Calculated properties

amorphous SiO2 surface bearing 1.4 free OH groups per square nanometer, etch step (*O)2SiF2 + HCl(g) → (*O)SiClF2 + *OH (HCl breaking the Si-O back bond; once the site has reacted with 1 HF), at the Si that starts bonded to F at 1.58, F at 1.58, O at 1.59 and O at 1.60 Å, whose 1.60 Å bond breaks, 1.45 nm² cell
functional: r²SCAN+rVV10
remark: this method missed its lab check on barriers; one patch of a glass that a learned potential made; one site of one small amorphous model; the surface is metastable, as it has a lower form
activation barrier (from the adsorbed state): 1.15 eV
transition-state energy (relative to the separated reactants): 0.82 eV
reverse barrier: 0.63 eV
overall barrier (largest rise from any state to a later one): 1.15 eV

Si(100)-(2×1):NH2,H (one pair per dimer, NH2 confined to one side of the dimer row), reaction NH2* + aniline → NHPh* + NH3, 1.18 nm² cell
functional: optB88-vdW//r²SCAN+rVV10
remark: r2SCAN+rVV10 missed its lab check on barriers
activation barrier (from the adsorbed state): 1.46 eV
transition-state energy (relative to the separated reactants): 0.70 eV